Relaxed structures from a DFT study of the aqueous equilibrium [Ta(C6H4O2)2(OH)(H2O)2] ⇌ [Ta(C6H4O2)2(OH)2]⁻ + H2O + H⁺; ligand, in any protonation state: catecholate

They can include metastable forms and fragments. Learned potentials proposed many of the starting structures.

A dissolved species (12 C, 13 H, 7 O and 1 Ta atoms, singlet), relaxed in B3LYP-D4 in a continuum of water:
33
pbc="F F F"
Ta -1.737 -0.57 -0.677
O -2.741 0.757 0.434
C -2.085 1.836 0.927
C -2.639 2.822 1.739
C -1.817 3.879 2.166
C -0.471 3.934 1.785
C 0.088 2.937 0.969
C -0.726 1.889 0.541
O -0.346 0.862 -0.245
H -3.691 2.766 2.029
H -2.236 4.662 2.803
H 0.156 4.761 2.127
H 1.138 2.971 0.668
O -0.238 -1.601 -1.331
C 1.106 -1.728 -1.354
C 1.861 -1.168 -2.39
C 3.251 -1.316 -2.413
C 3.894 -2.025 -1.394
C 3.148 -2.585 -0.352
C 1.76 -2.438 -0.326
O 0.981 -2.967 0.672
H 1.337 -0.619 -3.175
H 3.829 -0.874 -3.228
H 4.98 -2.146 -1.404
H 3.636 -3.14 0.455
O -3.114 -1.919 -0.45
O -1.101 -1.387 1.364
O -2.316 0.046 -2.404
H -2.87 0.829 -2.548
H -0.859 -0.719 2.026
H -0.319 -1.988 1.274
H 1.529 -3.417 1.335
H -3.387 -2.345 0.375

A dissolved species with 12 outer waters (12 C, 37 H, 19 O and 1 Ta atoms, singlet), relaxed in B3LYP-D4 in a continuum of water:
69
pbc="F F F"
Ta -0.744 0.316 -1.53
O -1.902 1.438 -0.262
C -1.323 2.501 0.358
C -1.985 3.383 1.208
C -1.252 4.422 1.805
C 0.116 4.561 1.553
C 0.783 3.67 0.697
C 0.056 2.641 0.098
O 0.566 1.707 -0.736
H -3.053 3.257 1.4
H -1.76 5.122 2.473
H 0.677 5.372 2.025
H 1.851 3.771 0.494
O 0.78 -0.61 -2.249
C 2.088 -0.934 -2.273
C 2.938 -0.37 -3.232
C 4.299 -0.686 -3.246
C 4.817 -1.574 -2.298
C 3.974 -2.151 -1.342
C 2.611 -1.836 -1.321
O 1.753 -2.379 -0.405
H 2.511 0.328 -3.955
H 4.953 -0.236 -3.996
H 5.88 -1.826 -2.3
H 4.365 -2.85 -0.6
O -2.146 -0.989 -1.666
O -0.282 -0.792 0.352
O -1.184 1.294 -3.103
H -2.085 1.66 -3.342
H -0.179 -0.302 1.216
H 0.503 -1.376 0.225
H 2.23 -2.676 0.432
H -2.723 -1.366 -0.945
O -2.274 -4.365 0.538
H -1.612 -4.139 -0.163
H -1.761 -4.43 1.358
O -2.945 0.042 1.981
H -2.661 0.533 1.181
H -2.12 -0.059 2.485
O -3.619 2.242 -3.609
H -4.091 1.699 -4.258
H -4.053 2.044 -2.735
O -3.651 -2.006 0.308
H -3.212 -2.875 0.483
H -3.39 -1.396 1.039
O 2.629 -0.225 2.575
H 3.239 0.129 3.264
H 2.842 0.262 1.737
O 4.317 0.784 4.518
H 3.831 1.081 5.303
H 4.944 0.125 4.857
O 2.882 -2.844 1.904
H 2.311 -3.369 2.486
H 2.807 -1.909 2.235
O 3.088 1.089 0.23
H 3.527 0.476 -0.379
H 2.21 1.269 -0.182
O -4.549 1.724 -1.117
H -4.969 0.833 -1.084
H -3.654 1.601 -0.734
O 0.004 0.42 2.707
H -0.055 1.379 2.577
H 0.977 0.229 2.784
O -0.626 -3.559 -1.507
H 0.225 -3.244 -1.14
H -1.112 -2.736 -1.709
O -5.739 -0.791 -1.007
H -5.051 -1.339 -0.564
H -5.821 -1.165 -1.897

A dissolved species with 12 outer waters (12 C, 37 H, 19 O and 1 Ta atoms, singlet), relaxed in B3LYP-D4 in a continuum of water:
69
pbc="F F F"
Ta -0.323 0.855 -0.645
O -1.516 1.856 0.651
C -0.993 2.893 1.349
C -1.688 3.681 2.263
C -1.005 4.727 2.905
C 0.345 4.97 2.629
C 1.045 4.173 1.708
C 0.369 3.133 1.073
O 0.909 2.274 0.175
H -2.743 3.481 2.465
H -1.537 5.354 3.624
H 0.865 5.788 3.134
H 2.099 4.356 1.487
O 1.26 0.041 -1.387
C 2.556 -0.3 -1.222
C 3.574 0.456 -1.811
C 4.914 0.108 -1.615
C 5.237 -1.002 -0.827
C 4.224 -1.77 -0.243
C 2.884 -1.428 -0.437
O 1.849 -2.149 0.09
H 3.296 1.324 -2.412
H 5.703 0.708 -2.074
H 6.282 -1.279 -0.667
H 4.465 -2.642 0.369
O -1.694 -0.554 -0.778
O 0.185 -0.349 1.212
O -0.875 1.745 -2.216
H -1.783 2.161 -2.385
H 0.68 0.103 1.961
H 0.746 -1.118 0.94
H 2.146 -2.918 0.675
H -1.953 -1.053 0.022
O -3.877 0.656 1.489
H -3.065 1.166 1.265
H -4.269 0.491 0.608
O -2.167 -3.971 0.381
H -2.044 -3.661 -0.548
H -2.249 -3.145 0.907
O 3.384 1.757 1.373
H 2.623 1.912 0.769
H 3.907 1.065 0.941
O -4.24 0.357 -1.346
H -3.342 -0.044 -1.263
H -4.767 -0.283 -1.848
O -0.022 -5.481 1.088
H -0.802 -4.909 0.853
H -0.339 -6.066 1.791
O -3.291 2.681 -2.533
H -3.768 1.895 -2.179
H -3.547 2.749 -3.482
O -3.919 2.956 -5.22
H -4.847 3.195 -5.372
H -3.794 2.137 -5.725
O -2.289 -1.594 1.865
H -1.411 -1.167 1.929
H -2.934 -0.846 1.839
O 2.33 -4.238 1.551
H 2.411 -4.032 2.495
H 1.456 -4.704 1.454
O -1.715 -2.966 -2.195
H -0.766 -3.227 -2.256
H -1.689 -2.045 -1.859
O 1.575 0.764 3.161
H 2.338 1.104 2.629
H 1.946 0.075 3.733
O 0.948 -3.691 -2.115
H 1.483 -3.356 -2.85
H 1.229 -3.159 -1.341

A dissolved species (12 C, 10 H, 6 O and 1 Ta atoms, charge -1, singlet), relaxed in B3LYP-D4 in a continuum of water:
29
pbc="F F F"
Ta 1.541 -0.261 -0.69
O -0.373 -0.138 -1.397
C -0.853 1.072 -1.744
C -2.146 1.339 -2.19
C -2.491 2.663 -2.513
C -1.555 3.696 -2.389
C -0.25 3.428 -1.939
C 0.094 2.116 -1.62
O 1.306 1.706 -1.185
H -2.87 0.526 -2.283
H -3.502 2.884 -2.863
H -1.836 4.721 -2.643
H 0.49 4.226 -1.838
O 0.801 0.062 1.19
C 0.432 -1.004 1.925
C -0.135 -0.961 3.198
C -0.465 -2.17 3.834
C -0.23 -3.396 3.204
C 0.341 -3.443 1.92
C 0.67 -2.245 1.288
O 1.229 -2.131 0.063
H -0.316 0.002 3.682
H -0.91 -2.147 4.832
H -0.492 -4.329 3.71
H 0.53 -4.394 1.417
O 3.34 0.278 -0.18
O 2.163 -1.2 -2.279
H 1.855 -2.053 -2.616
H 3.633 1.154 0.108

A dissolved species (12 C, 12 H, 7 O and 1 Ta atoms, charge -1, singlet), relaxed in B3LYP-D4 in a continuum of water:
32
pbc="F F F"
Ta -0.1 -1.975 0.509
O 1.159 -0.66 -0.273
C 2.093 0.275 -0.035
C 3.421 0.082 -0.442
C 4.391 1.062 -0.217
C 4.036 2.252 0.429
C 2.718 2.455 0.846
C 1.738 1.479 0.624
O 0.466 1.733 1.032
H 3.673 -0.854 -0.946
H 5.42 0.895 -0.544
H 4.785 3.027 0.611
H 2.425 3.378 1.352
O -1.313 -0.313 0.958
C -2.289 -0.013 0.075
C -3.177 1.057 0.191
C -4.141 1.253 -0.812
C -4.21 0.391 -1.912
C -3.315 -0.685 -2.033
C -2.357 -0.882 -1.039
O -1.436 -1.868 -1.029
H -3.114 1.723 1.054
H -4.842 2.088 -0.728
H -4.965 0.553 -2.686
H -3.357 -1.363 -2.889
O 0.824 -3.442 -0.41
O 0.87 -1.66 2.211
O -1.18 -3.224 1.556
H -0.13 0.944 0.96
H 1.412 -3.273 -1.161
H 1.542 -0.964 2.268
H -1.046 -3.47 2.482

A dissolved species (12 C, 12 H, 7 O and 1 Ta atoms, charge -1, singlet), relaxed in B3LYP-D4 in a continuum of water:
32
pbc="F F F"
Ta 0.25 -0.502 0.095
O -0.73 -1.517 1.64
C -1.886 -1.013 2.097
C -2.671 -1.561 3.113
C -3.863 -0.91 3.474
C -4.259 0.267 2.828
C -3.47 0.82 1.806
C -2.287 0.174 1.447
O -1.433 0.589 0.488
H -2.354 -2.48 3.612
H -4.485 -1.331 4.268
H -5.189 0.763 3.118
H -3.767 1.738 1.293
O 1.952 -0.74 -1.091
C 2.281 0.25 -1.935
C 3.387 0.261 -2.787
C 3.597 1.38 -3.611
C 2.714 2.466 -3.58
C 1.601 2.457 -2.722
C 1.393 1.346 -1.905
O 0.372 1.2 -1.035
H 4.071 -0.591 -2.803
H 4.46 1.399 -4.282
H 2.89 3.33 -4.225
H 0.905 3.299 -2.687
O -0.729 -1.642 -1.213
O 1.317 -2.459 0.591
O 1.435 0.274 1.5
H 1.141 -2.747 1.503
H 2.282 -2.401 0.485
H 1.334 0.007 2.424
H -0.257 -2.125 -1.905

A dissolved species (12 C, 10 H, 6 O and 1 Ta atoms, charge -1, singlet), relaxed in B3LYP-D4 in a continuum of water:
29
pbc="F F F"
Ta 1.396 -0.277 -0.677
O -0.479 -0.1 -1.438
C -0.93 1.124 -1.781
C -2.199 1.417 -2.278
C -2.511 2.752 -2.585
C -1.567 3.768 -2.396
C -0.288 3.474 -1.895
C 0.025 2.15 -1.592
O 1.21 1.71 -1.115
H -2.928 0.616 -2.422
H -3.503 2.995 -2.975
H -1.824 4.802 -2.638
H 0.457 4.259 -1.744
O 0.7 0.026 1.229
C 0.387 -1.05 1.975
C -0.127 -1.025 3.271
C -0.402 -2.244 3.914
C -0.166 -3.462 3.268
C 0.351 -3.491 1.961
C 0.625 -2.283 1.323
O 1.127 -2.149 0.074
H -0.309 -0.069 3.768
H -0.806 -2.236 4.93
H -0.385 -4.403 3.78
H 0.539 -4.435 1.445
O 3.212 0.185 -0.155
O 1.938 -1.161 -2.341
H 2.685 -1.777 -2.387
H 3.772 0.884 -0.52

A dissolved species (12 C, 10 H, 6 O and 1 Ta atoms, charge -1, singlet), relaxed in B3LYP-D4 in a continuum of water:
29
pbc="F F F"
Ta -0.753 1.169 0.956
O -1.298 -0.577 0.058
C -1.755 -0.534 -1.209
C -2.144 -1.634 -1.972
C -2.599 -1.42 -3.285
C -2.66 -0.128 -3.817
C -2.269 0.982 -3.049
C -1.819 0.773 -1.747
O -1.421 1.737 -0.887
H -2.092 -2.639 -1.547
H -2.906 -2.275 -3.892
H -3.016 0.025 -4.839
H -2.314 1.997 -3.453
O 1.147 0.92 0.22
C 2.031 0.231 0.964
C 3.338 -0.087 0.594
C 4.138 -0.815 1.491
C 3.636 -1.216 2.734
C 2.319 -0.898 3.109
C 1.525 -0.176 2.221
O 0.247 0.208 2.444
H 3.722 0.23 -0.379
H 5.163 -1.071 1.21
H 4.269 -1.783 3.422
H 1.915 -1.204 4.077
O -2.324 1.068 2.126
O -0.532 3.068 1.272
H -2.703 0.23 2.427
H -0.845 3.82 0.75

A dissolved species (12 C, 12 H, 7 O and 1 Ta atoms, charge -1, singlet), relaxed in B3LYP-D4 in a continuum of water:
32
pbc="F F F"
Ta 0.77 0.693 -2.225
O -0.019 -0.913 -1.241
C 0.692 -1.461 -0.237
C 0.248 -2.479 0.606
C 1.103 -2.944 1.62
C 2.379 -2.394 1.782
C 2.829 -1.367 0.934
C 1.984 -0.901 -0.073
O 2.275 0.083 -0.946
H -0.753 -2.896 0.472
H 0.762 -3.74 2.287
H 3.035 -2.763 2.574
H 3.823 -0.929 1.054
O -0.073 1.784 -0.77
C -0.927 1.57 0.25
C -0.464 1.494 1.571
C -1.35 1.284 2.631
C -2.718 1.146 2.375
C -3.192 1.212 1.061
C -2.311 1.417 -0.007
O -2.815 1.481 -1.271
H 0.609 1.601 1.746
H -0.969 1.226 3.654
H -3.421 0.982 3.196
H -4.257 1.099 0.843
O 1.267 -0.495 -3.716
O 1.977 2.1 -2.771
O -0.945 1.112 -3.176
H -2.109 1.4 -1.965
H 0.892 -1.379 -3.836
H 2.851 2.353 -2.441
H -1.172 0.626 -3.983

A dissolved species (12 C, 12 H, 7 O and 1 Ta atoms, charge -1, singlet), relaxed in B3LYP-D4 in a continuum of water:
32
pbc="F F F"
Ta 0.444 0.359 0.001
O -0.585 -0.962 -1.169
C -0.039 -1.396 -2.324
C -0.634 -2.296 -3.207
C 0.061 -2.656 -4.375
C 1.325 -2.119 -4.643
C 1.924 -1.212 -3.753
C 1.236 -0.854 -2.592
O 1.674 -0.003 -1.652
H -1.622 -2.707 -2.985
H -0.393 -3.361 -5.076
H 1.856 -2.407 -5.555
H 2.911 -0.788 -3.955
O -1.235 -0.171 1.045
C -1.495 0.423 2.228
C -2.594 0.15 3.041
C -2.731 0.852 4.251
C -1.781 1.807 4.63
C -0.674 2.083 3.811
C -0.536 1.386 2.608
O 0.464 1.535 1.725
H -3.328 -0.599 2.733
H -3.587 0.647 4.898
H -1.898 2.347 5.574
H 0.074 2.826 4.098
O 1.563 -0.962 0.996
O -0.324 1.919 -0.969
O 2.318 1.667 0.069
H 2.305 -1.398 0.555
H -0.387 2.788 -0.547
H 2.637 1.83 0.972
H 3.05 1.271 -0.433

A dissolved species (12 C, 10 H, 6 O and 1 Ta atoms, charge -1, singlet), relaxed in B3LYP-D4 in a continuum of water:
29
pbc="F F F"
Ta -0.314 -0.332 -1.67
O -1.32 -0.592 0.091
C -1.115 -1.728 0.785
C -1.673 -2.039 2.024
C -1.357 -3.272 2.618
C -0.499 -4.174 1.98
C 0.065 -3.863 0.731
C -0.247 -2.64 0.14
O 0.208 -2.207 -1.058
H -2.343 -1.328 2.514
H -1.789 -3.526 3.59
H -0.261 -5.129 2.455
H 0.737 -4.559 0.222
O 1.223 0.492 -0.6
C 1.197 1.816 -0.358
C 2.128 2.526 0.4
C 1.955 3.912 0.559
C 0.871 4.57 -0.032
C -0.068 3.856 -0.797
C 0.102 2.483 -0.956
O -0.711 1.668 -1.667
H 2.971 2.003 0.858
H 2.679 4.478 1.152
H 0.749 5.648 0.101
H -0.919 4.358 -1.263
O 0.826 -0.709 -3.201
O -1.945 -0.478 -2.725
H 1.587 -1.306 -3.241
H -2.738 0.072 -2.653

A dissolved species with 12 outer waters (12 C, 34 H, 18 O and 1 Ta atoms, charge -1, singlet), relaxed in B3LYP-D4 in a continuum of water:
65
pbc="F F F"
Ta 1.333 -0.197 -0.702
O -0.794 -0.129 -0.741
C -1.344 0.999 -1.244
C -2.711 1.22 -1.417
C -3.142 2.466 -1.901
C -2.218 3.469 -2.21
C -0.841 3.246 -2.046
C -0.414 2.011 -1.564
O 0.882 1.672 -1.349
H -3.424 0.434 -1.163
H -4.211 2.648 -2.035
H -2.565 4.435 -2.585
H -0.109 4.02 -2.286
O 1.189 0.335 1.293
C 0.994 -0.645 2.196
C 0.808 -0.461 3.566
C 0.582 -1.587 4.376
C 0.543 -2.869 3.82
C 0.728 -3.057 2.44
C 0.952 -1.942 1.635
O 1.135 -1.97 0.293
H 0.838 0.546 3.989
H 0.435 -1.453 5.451
H 0.366 -3.737 4.461
H 0.696 -4.053 1.995
O 3.194 0.234 -0.681
O 1.399 -1.183 -2.338
H 0.893 -1.923 -2.792
H 3.717 0.6 0.088
O 3.899 -1.494 -3.577
H 3.688 -2.047 -4.344
H 3.035 -1.364 -3.127
O 1.942 3.913 0.001
H 1.385 3.664 0.781
H 1.762 3.177 -0.619
O -2.116 -0.047 1.727
H -1.512 -0.272 2.455
H -1.577 -0.169 0.912
O -0.262 -4.097 -0.882
H 0.35 -3.449 -0.468
H -1.12 -3.612 -0.861
O 4.496 3.822 0.867
H 3.556 3.895 0.547
H 4.55 4.41 1.635
O -2.294 2.74 1.606
H -2.516 2.927 0.68
H -2.306 1.756 1.663
O -2.493 -2.205 -3.743
H -2.625 -2.271 -2.765
H -3.122 -2.833 -4.128
O -4.063 -1.908 1.147
H -3.405 -1.252 1.483
H -4.04 -2.637 1.785
O -2.39 -2.348 -1.024
H -3.063 -2.28 -0.307
H -1.811 -1.558 -0.899
O 0.108 -3.18 -3.462
H -0.8 -2.858 -3.674
H -0.007 -3.663 -2.607
O 0.459 2.892 2.057
H -0.51 2.918 1.882
H 0.721 1.97 1.828
O 4.57 1.169 1.401
H 4.569 2.157 1.288
H 4.029 1.004 2.189

A dissolved species with 12 outer waters (12 C, 34 H, 18 O and 1 Ta atoms, charge -1, singlet), relaxed in B3LYP-D4 in a continuum of water:
65
pbc="F F F"
Ta -0.129 -0.119 -0.368
O -2.039 -0.27 -1.173
C -2.615 0.861 -1.625
C -3.917 0.976 -2.109
C -4.372 2.235 -2.538
C -3.537 3.355 -2.479
C -2.223 3.243 -1.992
C -1.772 1.995 -1.573
O -0.536 1.738 -1.079
H -4.563 0.096 -2.146
H -5.391 2.335 -2.917
H -3.905 4.329 -2.813
H -1.56 4.109 -1.939
O -1.084 0.318 1.41
C -1.472 -0.71 2.189
C -2.19 -0.605 3.379
C -2.518 -1.779 4.076
C -2.134 -3.032 3.588
C -1.411 -3.141 2.388
C -1.084 -1.977 1.699
O -0.388 -1.926 0.536
H -2.486 0.379 3.752
H -3.082 -1.708 5.01
H -2.398 -3.938 4.14
H -1.106 -4.113 1.994
O 1.532 0.577 0.346
O 0.653 -1.07 -1.842
H 0.363 -1.942 -2.239
H 1.614 1.171 1.152
O 0.47 4.24 1.475
H -0.425 3.825 1.473
H 0.81 4.13 0.557
O 3.317 -0.835 -2.56
H 2.351 -0.888 -2.382
H 3.566 0.028 -2.163
O 1.152 -4.009 -0.323
H 0.592 -3.301 0.082
H 1.086 -4.77 0.273
O 3.722 -2.919 -0.717
H 2.829 -3.319 -0.622
H 3.626 -2.227 -1.412
O 1.827 2.122 2.464
H 1.335 2.945 2.195
H 1.328 1.762 3.213
O -1.978 2.912 1.644
H -2.488 3.065 0.834
H -1.697 1.967 1.584
O -0.192 -3.448 -2.703
H 0.234 -3.893 -1.939
H -1.133 -3.322 -2.43
O -2.768 -2.794 -1.903
H -2.575 -1.867 -1.614
H -3.022 -3.258 -1.091
O 3.542 1.665 -1.168
H 4.309 1.537 -0.566
H 2.798 1.258 -0.664
O 5.457 0.896 0.734
H 4.87 0.134 0.975
H 6.251 0.491 0.354
O 1.404 3.699 -1.116
H 0.718 2.995 -1.182
H 2.248 3.207 -1.113
O 3.624 -1.067 1.324
H 3.721 -1.782 0.649
H 2.843 -0.564 1.012
